Simulation summary

Ba6SrCa2Zn3 (#35), -1.5% biaxial strain in the (001) plane by PET-MAD-S 1.6 (machine-learned potential) -> total energy per atom referenced to zero strain 1.908 meV/atom, mean in-plane stress σ∥ (positive = tensile) -0.491 GPa
Cd8S6SeTe (#160), +2% uniaxial strain along [0001] by Stillinger-Weber (force field) -> total energy per atom referenced to zero strain 3.177 meV/atom, longitudinal stress in uniaxial tension (+) or compression (−) 1.945 GPa